Computed values

Q: What does ωB97M-V//ωB97X-D3(BJ) give for gaseous nBuNH2 (name: butylamine)?
A: The vertical ionization energy is 9.29 eV and the adiabatic ionization energy is 8.55 eV.

Task: estimate the ωB97M-V//ωB97X-D3(BJ) result for gaseous SiH2Me2 (name: dimethylsilane) (remark: not checked against measurements).
Answer: vertical ionization energy 11.11 eV and adiabatic ionization energy 9.98 eV